Simulation summary

With r2SCAN+rVV10, we obtain for Lu2Ir (Pnma) a volume of 22 A^3/atom.
Calculations on Hf3CBi (Cmcm) with r2SCAN meta-GGA yield a volume of 19 A^3/atom.
Calculations on chalcostibite-type CuSbSe2 with r2SCAN meta-GGA yield a volume of 24 A^3/atom.
With r2SCAN meta-GGA, we obtain for Hf5Ge3 (P63/mcm) a volume of 19 A^3/atom.